Ni6Ca5Ge6 in Im-3m was studied in r²SCAN, where its plasma frequency equals 3.57 eV, its rms Fermi velocity equals 4.93 ×10⁵ m/s and its resistivity times mean free path equals 20.2 ×10⁻¹⁶ Ω m².

La2FeZnN in P4/mmm was studied in r²SCAN, where its states at the Fermi level equals 0.36 per eV per atom.

BiBa6Se2I3 in C2/m was studied in r2SCAN+rVV10, where its nearest neighbours (Ba–Se) equals 3.27 Å, its nearest neighbours (Ba–Bi) equals 3.39 Å and its nearest neighbours (Ba–I) equals 3.52 Å.

VNa2Cl6 in P21/c was studied in r2SCAN+U, where its mean Bader basin volume (Na) equals 9.6 Å³, its mean Bader basin volume (V) equals 8.3 Å³ and its mean Bader basin volume (Cl) equals 30.4 Å³.

chalcopyrite ZnGeSb2 in I-42d was studied in r2SCAN+rVV10, where its formation energy equals -0.03 eV/atom.

InFeLa4 in Immm was studied in r²SCAN, where its mean Bader basin volume (La) equals 29.0 Å³, its mean Bader basin volume (Fe) equals 22.7 Å³ and its mean Bader basin volume (In) equals 43.3 Å³.

Cu2ZnGeTeS3 in Cm was studied in r²SCAN, where its elastic constant (C11) equals 132 GPa, its elastic constant (C12) equals 33.1 GPa, its elastic constant (C13) equals 59.4 GPa, its elastic constant (C22) equals 118 GPa, its elastic constant (C23) equals 60.1 GPa and its elastic constant (C33) equals 102 GPa.

Within r2SCAN+rVV10, BeBa2Sb2 in Ibam is found to have a mean electron effective mass of 0.43 m_e.

Within r²SCAN, perovskite-type Rh3PrB is found to have a bulk modulus of 182 GPa.

Within r²SCAN, Nb4Cr5MnFe2 in Amm2 is found to have a nearest neighbours (Fe–Fe) of 2.38 Å, a nearest neighbours (Cr–Cr) of 2.41 Å, a nearest neighbours (Cr–Fe) of 2.42 Å, a nearest neighbours (Cr–Mn) of 2.45 Å, a nearest neighbours (Nb–Fe) of 2.83 Å and a nearest neighbours (Nb–Cr) of 2.84 Å.

FeCo3Li3O8 in C2/m was studied in r2SCAN+U, where its mean Bader charge (Li) equals 0.91 e, its mean Bader charge (Co) equals 1.48 e, its mean Bader charge (Fe) equals 1.81 e and its mean Bader charge (O) equals -1.12 e.

Within r2SCAN+U, Co3Nb(PO4)4 in Pm is found to have a largest spin moment within a sphere of 2.97 μB.